Calculated properties

(001) scheelite-type CaSeO4 surface, 11.6 Å film
functional: MACE-MPA-0 (machine-learned potential)
γ_surf: 0.3 J/m²

Mo1 Se12 W3 (P4, No. 75)
functional: DFT-PBE
calculated bandgap energy: 0.3 eV

C1 Si1 Sn1 Ta1 (Pmm2, No. 25), neutral vacant Ta site (Va_Ta), 32-atom cell
functional: DFT-PBEsol
electronic density of states near the Fermi level (within about 0.4 eV): 0.506 states/eV per atom

(110) CsCl-type RuTi surface, 10.9 Å film
functional: DFT-PBE
average nearest-neighbour interatomic distance: 2.613 angstrom
z_max − z_min of the slab's atomic positions: 8.727 angstrom
minimum atomic pair distance r_min: 2.533 angstrom

Cu2 S2 Se2 W1 (Fmm2, No. 42), ultrathin sheet, 1 layer
functional: PBE+D3(BJ)
remark: doubtful
electron affinity χ: 4.1 eV

(11-20) As1 B1 In1 P1 surface (P3m1, No. 156), 3.7 Å film
functional: PBEsol+D3(BJ)
electron affinity χ: 4.4 eV

(11-20) K1 Se2 Ti1 surface (R3m, No. 160), 5.6 Å film
functional: MACE-MPA-0 (machine-learned potential)
γ_surf: 0.3 J/m²

(010) Cd2 Hg1 Se1 Te2 surface (Imm2, No. 44), 9.2 Å film
functional: PBEsol+D3(BJ)
ionization potential: 5.3 eV

Ba4Nb2O9 (P63/m), K substituting for Ba (site 3 of 3), 1 in 8
functional: DFT-PBEsol
lattice parameter along the a axis: 6.052 angstrom
lattice parameter c: 16.37 angstrom
mean distance between the dopant and its 6 nearest neighbours: 2.600 angstrom
atomic volume change ΔΩ/Ω_0: -0.620 %

Mg1 Mn1 (Pm-3m, No. 221), Mn-site Zn (Zn_Mn), 1 in 16
functional: optB88-vdW
remark: doubtful: it includes the strain energy of another functional's geometry
substitutional energy: -0.7 eV

Ge3 N8 Si3 (Pm, No. 6), neutral vacant Si site (Va_Si) (site 2 of 3), 28-atom cell
functional: DFT-PBE
average displacement of first-nearest-neighbor atoms away from the defect site: 0.077 angstrom
maximum host-atom displacement: 0.198 angstrom

Ga3Al3AsSb5 (P1), neutral As-on-Sb antisite (site 3 of 5), 24-atom cell
functional: DFT (LDA)
calculated energy of the lowest unoccupied state relative to the highest occupied state: 0.031 eV

Mo2 Nb1 S6 (Cm, No. 8)
functional: optB88-vdW
mean atomic volume: 19 Å3/atom

Al4 P3 Sb1 (P1, No. 1), P-site Ge (Ge_P) (site 2 of 3), 1 in 12
functional: DFT-r2SCAN
substitutional energy: 2.1 eV

monoclinic HfO2 (P21/c), (001) surface, 7.9 Å film
functional: DFT-PBE
average nearest-neighbour interatomic distance: 2.001 angstrom
z_max − z_min of the slab's atomic positions: 7.276 angstrom
minimum atomic pair distance r_min: 1.980 angstrom

BaFe2S3 (Cmcm), (110) surface, 20.3 Å film
functional: SevenNet-l3i5 (machine-learned potential)
γ_surf: 0.2 J/m²

Co3Cl5Br (Cm)
functional: rev-vdW-DF2
density ρ: 3.872 g/cm³
average nearest-neighbour interatomic distance: 2.421 angstrom
lattice parameter along the a axis: 15.39 angstrom
b: 3.521 angstrom
lattice parameter c: 7.081 angstrom
lattice angle β of the conventional cell: 104.0 degrees

Si3CGe2 (P3m1), P substituting for Ge (site 1 of 2), 1 in 8
functional: DFT-PBEsol
electronic density of states near the Fermi level (within about 0.4 eV): 0.153 states/eV per atom

CdHgSTe (P3m1), (11-20) surface, 6.5 Å film
functional: DFT-PBEsol
calculated smallest direct gap: 1.490 eV

(010) In1 N3 Sc2 surface (Immm, No. 71), 6.9 Å film
functional: DFT-r2SCAN
electron affinity χ: 2.6 eV

Al1 In1 N2 (R3m, No. 160)
functional: HSE06@PBE
calculated maximum bandgap in the neighbourhood of the Fermi energy: 1.812 eV
calculated energy of the lowest unoccupied state relative to the highest occupied state: 1.812 eV
experiment: Al0.5In0.5N (alloy, wurtzite, P63mc): optical gap = 2.56 eV (film, sputtered on sapphire, degenerate n-type 10^20-10^21 cm-3, Burstein-Moss shifted)

MgC2 (I4/mmm), N substituting for C, 1 in 16
functional: PET-OMat-S (machine-learned potential)
substitutional energy: -1.3 eV

Mn2 O4 Y1 (C2/c, No. 15)
functional: DFT-PBE
remark: not the ground state
largest local spin magnetic moment μ_spin: 4.388 μ_B

Mg3 O4 Zn1 (Cm, No. 8), O-site F (F_O) (site 4 of 8), 6.25% F
functional: DFT-r2SCAN
calculated maximum bandgap in the neighbourhood of the Fermi energy: 2.513 eV
calculated energy of the lowest unoccupied state relative to the highest occupied state: 0.000 eV

CsRbCl2 (P-3m1), (10-10) surface, 8.0 Å film
functional: HSE06@PBE
calculated smallest direct gap: 5.873 eV

LaFe2P2 (I4/mmm), (101) surface, 3.6 Å film
functional: DFT-PBEsol
remark: doubtful
average nearest-neighbour interatomic distance: 2.320 angstrom
z_max − z_min of the slab's atomic positions: 2.489 angstrom
minimum atomic pair distance r_min: 2.158 angstrom

B1 Sb1 (F-43m, No. 216), neutral vacant Sb site (Va_Sb), 32-atom cell
functional: DFT-r2SCAN
calculated energy of the lowest unoccupied state relative to the highest occupied state: 0.000 eV

Ga1 In3 Te4 (Pm, No. 6), ultrathin sheet, 3 layers
functional: PET-MAD-S 1.6+D3(BJ) (machine-learned potential)
energy of cleavage: 0.3 J/m²

Cu2 Ni1 Pt1 (Cm, No. 8)
functional: EAM (force field)
mean atomic volume: 12 Å3/atom

Mn2 Mo1 Si1 (Fm-3m, No. 225), neutral vacant Si site (Va_Si), 32-atom cell, from the pure elements
functional: rev-vdW-DF2
remark: doubtful: it includes the strain energy of another functional's geometry
E_form: 4.2 eV

Ge2SbGaTe5 (P3m1), neutral Sb-on-Te antisite (next to 3 Ga), 36-atom cell
functional: rVV10
electronic density of states near the Fermi level (within about 0.4 eV): 0.261 states/eV per atom

Zr3Ti2N5 (C2/m), (100) surface, 14.2 Å film
functional: SevenNet-0 (machine-learned potential)
γ_surf: 1.6 J/m²